Computed values

r2SCAN run on GaAs (space group F-43m), ordered alloy with Ge on 1 of 8 Ga sites, neutral Ga7GeAs8 cell of symmetry F-43m, in tension along [111], other stresses relaxed finished: shortest Ga–As bond length at peak stress among bonds present in the unstrained crystal = 2.44 Å, maximum Ga–As bond length at peak stress (bonds as defined in the unstrained crystal) = 2.93 Å, shortest Ge–As bond length at peak stress among bonds present in the unstrained crystal = 2.5 Å, maximum Ge–As bond length at peak stress (bonds as defined in the unstrained crystal) = 2.95 Å